DFT results

HSE06 ΔSCF on r2SCAN geometries predicts that La replacing Al in corundum (alumina) (charge 0, atom: O with 3 Al at 1.83 to 1.94 Å and 1 La at 2.48 Å, 2.5 Å from the defect) (remark: such values missed their lab check) has a binding-energy shift of the O 1s photoemission peak from its position in the defect-free material of -0.57 eV.
r2SCAN+rVV10 gives BuSH adsorbed on β-Si3N4(0001) with 6.0 NH2 and 6.0 NH per nm² (coverage 0.67 × 10¹⁴ cm⁻², molecular state) a closest nonbonded contact between adsorbate S and surface H of 2.71 Å.
rev-vdW-DF2 predicts that OH(ads) → H(ads) + O(ads) on Ru(0001) with 7.9 O atoms per nm² preadsorbed (surface cell area 1.02 nm²) (remark: this method missed its lab check on clean surfaces' barriers) has an ETS − EIS, with the adsorbed reactant as initial state of 1.28 eV, an activation energy of the reverse reaction from the separately adsorbed products of 1.18 eV and a ΔETS relative to the clean surface (gas-phase reference for both) of 0.87 eV.
r2SCAN+rVV10//rev-vdW-DF2 gives Ir(cyclo[C(CHCH3)CHCHCHCH])(cod) adsorbed on Ir(211) (cod: 1,5-cyclooctadiene) (remark: the same calculation in rev-vdW-DF2 missed its lab check) a formation energy, ΔE_form, using solid Ir, CH4 gas and H2 gas as references of 12.04 eV.
r2SCAN+rVV10 gives tetragonal Hf0.5Zr0.5O2:Y,Ta (P42/nmc, 3.12% Y and 3.12% Ta relative to all cations) (σ = 0, single SQS configuration, Hf15Zr15YTaO64) (remark: not checked against measurements) a polycrystalline bulk modulus in the Hill approximation of 190 GPa and a Hill average of the shear modulus, μH of 53 GPa.
r2SCAN-D4//ωB97X-D3(BJ) predicts that the product complex of the vapor-phase ligand redistribution PtF6 + Al(CH3)3 → Pt(CH3)F5 + Al(CH3)2F (triplet state) (remark: not checked against measurements; strong spin-orbit coupling is left out) has an enthalpy change from the free reactants at 298 K of -551.9 kJ/mol.
r2SCAN on r2SCAN+rVV10 geometries predicts that a Cl atom (bonded to Si and Co of the surface; one of 2 alike) of reacted Cl2 (split into 2 × Cl (on Co and Si)) on Si-terminated bare CoSi2(111) surface (outermost trilayer Si-Co-Si) (adsorbate coverage of 0.91 per nm²) (remark: other products may be lower) has a ground-state partial charge on Cl from Bader analysis of -0.66 e, a Q_Bader of Cl (final state, incl. core-hole charge) of -0.09 e, a Bader electrons gained by the adsorbate upon core-hole creation (overestimates the charge transfer) of 0.45 and a highest minus lowest initial-state Cl 2p3/2 core-level shift (CLS) among like atoms of 0.05 eV.
GGA-PBEsol predicts that theta-CuGa2 (P4/mmm) (r2SCAN-relaxed structure) has an average Fermi velocity of 12.3 ×10⁵ m/s.
HSE06-D3(BJ)//r2SCAN+rVV10 predicts that bis(cyclopentadienyl)ruthenium adsorbed on a full inhibitor layer of acetic acid (bound by AcOH + OH* → C2H3O2* + H2O; 0.7 per nm²) on SiOCH, modeled as methylated amorphous SiO2 with 2.8 Si-CH3 and 1.4 OH per nm² (1.45 nm² supercell) (remark: not checked against measurements; one patch of a glass that a learned potential made; the slab may have a lower form) has an E_ads of the molecule (negative = bound) of -0.65 eV.
HISS predicts that an O vacancy near the interface of Hf0.5Zr0.5O2 on SiO2 on Si(001) (2.3 Å into the amorphous SiO2 from interface 3, the second interface of SiO2 with Hf0.5Zr0.5O2, at a site bonded to 2 Si) (remark: one site in one model; includes a wider rearrangement of the stack; not converged with the cell's size; the same calculation in HSE06 missed its lab check) has an effective electron correlation energy, U_eff, of the defect in charge state +1 of -1.99 eV.
r²SCAN predicts that an O atom (bonded to 3 In and 1 Ga; 3.51 Å from the defect) at an O vacancy holding two H (charge 0; as two H on metals; the missing O was bonded to 3 In and 1 Zn; nearest metals In at 2.1 Å, In at 2.2 Å, Zn at 2.3 Å, In at 3.1 Å and In at 3.2 Å) in amorphous In-Ga-Zn oxide (In:Ga:Zn = 10:1:1) (remark: not checked against measurements; a learned potential made the glass; with the core hole its sign may differ) has an initial-state O 1s core-level binding energy shift relative to the O average in the defect-free film of 0.00 eV and an initial-state oxygen 1s core-electron binding energy minus that of the same atom without the defect of -0.68 eV.
LDA gives cubic (B1) Al0.67Sc0.33N with 6.25% Ca on the cation sublattice and 2.08% compensating vacancies on the N sublattice (σ = 0, single SQS configuration, Al29Sc16Ca3N47) (remark: the same calculation in r2SCAN+rVV10 missed its lab check) a relative energy (wurtzite phase = 0) of 7.1 meV per formula unit.